We ran RPBE on rescaled r²SCAN geometries on a free-standing 0.68 nm thick (11-20) film of Ru in No. 194 (5 atomic layers, with 5 H atoms/nm² adsorbed in an ordered layer on the top face) (remark: functionals differ widely on its moments) and found that its largest atomic moment, m_max is 0.58 μB, its minimum local magnetic moment (negative if antiparallel to the largest) is -0.44 μB and its summed site magnetic moments Σm_i per 11-atom cell is 0.30 μB.